First-principles data

Q: What does r2SCAN give for LiSr₂IO₆ in Fm3̄m?
A: The formation energy per atom is -2.02 eV atom⁻¹.